1. zirconium sulfide Zr5S2 (C2/c, no. 15): r²SCAN unscreened plasma energy of the conduction electrons 2.23 eV, minimum unscreened plasma energy over polarizations 1.63 eV, lowest plasmon excitation energy 19.25 eV, solar absorptance αs (opaque) 42 %, visible light transmission (VLT) through a 10 nm film 20 %, hyperbolic window width 0.00 eV
2. Pd2Bi intermetallic (Cmcm, no. 63): r²SCAN unscreened plasma energy of the conduction electrons 5.03 eV, minimum unscreened plasma energy over polarizations 4.23 eV, lowest plasmon excitation energy 13.01 eV, localized surface plasmon resonance quality factor −ε1/ε2 at 633 nm 0.16, solar absorptance αs (opaque) 36 %, visible light transmission (VLT) through a 10 nm film 19 %
3. TiTa2Pt (P42/mmc): r²SCAN unscreened plasma energy of the conduction electrons 3.46 eV, minimum unscreened plasma energy over polarizations 3.20 eV, lowest plasmon excitation energy 16.37 eV, localized surface plasmon resonance quality factor −ε1/ε2 at 633 nm 0.17, solar absorptance αs (opaque) 35 %, visible light transmission (VLT) through a 10 nm film 12 %
4. Er5Au2Bi (I4/mcm): r²SCAN unscreened plasma energy of the conduction electrons 2.22 eV, minimum unscreened plasma energy over polarizations 2.00 eV, lowest plasmon excitation energy 13.58 eV, localized surface plasmon resonance quality factor −ε1/ε2 at 633 nm 0.19, solar absorptance αs (opaque) 47 %, visible light transmission (VLT) through a 10 nm film 38 %
5. Ti3Mo2Ir intermetallic (Cmmm, no. 65): r²SCAN unscreened plasma energy of the conduction electrons 6.24 eV, minimum unscreened plasma energy over polarizations 5.60 eV, lowest plasmon excitation energy 11.30 eV, localized surface plasmon resonance quality factor −ε1/ε2 at 633 nm 0.03, solar absorptance αs (opaque) 36 %, visible light transmission (VLT) through a 10 nm film 17 %
6. Chevrel-phase LuMo6Se8: r²SCAN unscreened plasma energy of the conduction electrons 1.28 eV, minimum unscreened plasma energy over polarizations 0.84 eV, lowest plasmon excitation energy 21.43 eV, solar absorptance αs (opaque) 60 %, visible light transmission (VLT) through a 10 nm film 26 %, hyperbolic window width 0.00 eV
7. actinium platinum silicide Ac3Pt4Si2 (C2/m, no. 12): r²SCAN unscreened plasma energy of the conduction electrons 3.22 eV, minimum unscreened plasma energy over polarizations 2.24 eV, lowest plasmon excitation energy 12.60 eV, localized surface plasmon resonance quality factor −ε1/ε2 at 633 nm 0.47, solar absorptance αs (opaque) 43 %, visible light transmission (VLT) through a 10 nm film 36 %
8. scandium hafnium platinum germanide Sc2HfPt3Ge3 (Amm2, no. 38): r²SCAN unscreened plasma energy of the conduction electrons 2.93 eV, minimum unscreened plasma energy over polarizations 2.07 eV, lowest plasmon excitation energy 16.58 eV, solar absorptance αs (opaque) 52 %, visible light transmission (VLT) through a 10 nm film 29 %, hyperbolic window width 0.00 eV
9. Pd6B (Fddd): r²SCAN unscreened plasma energy of the conduction electrons 5.32 eV, minimum unscreened plasma energy over polarizations 5.25 eV, localized surface plasmon resonance quality factor −ε1/ε2 at 633 nm 0.48, solar absorptance αs (opaque) 34 %, visible light transmission (VLT) through a 10 nm film 26 %, mean imaginary part of the interband dielectric function from 800 to 2500 nm 35
10. barium copper antimonide Ba2CuSb3 (Fmmm, no. 69): r2SCAN+rVV10 unscreened plasma energy of the conduction electrons 2.44 eV, minimum unscreened plasma energy over polarizations 1.15 eV, lowest plasmon excitation energy 10.80 eV, solar absorptance αs (opaque) 56 %, visible light transmission (VLT) through a 10 nm film 32 %, hyperbolic window width 0.00 eV
11. La2AgGa intermetallic (Fm-3m, no. 225): r²SCAN unscreened plasma energy of the conduction electrons 2.84 eV, lowest plasmon excitation energy 11.21 eV, localized surface plasmon resonance quality factor −ε1/ε2 at 633 nm 0.06, solar absorptance αs (opaque) 41 %, visible light transmission (VLT) through a 10 nm film 22 %, mean imaginary part of the interband dielectric function from 800 to 2500 nm 41
12. VWRu intermetallic (P4/nmm, no. 129): r²SCAN unscreened plasma energy of the conduction electrons 4.68 eV, minimum unscreened plasma energy over polarizations 4.09 eV, lowest plasmon excitation energy 13.03 eV, localized surface plasmon resonance quality factor −ε1/ε2 at 633 nm 0.15, solar absorptance αs (opaque) 33 %, visible light transmission (VLT) through a 10 nm film 11 %